PET-OMAD-S (machine-learned potential) predicts that zinc blende SZn has a mean lattice thermal conductivity at 300 K of 43.66 W/(m K) and a mean lattice thermal conductivity at 300 K with a single isotope of each element of 51.11 W/(m K). Experiment gives it a thermal conductivity of 27.2 W/(m K) (298 K, multispectral-grade CVD).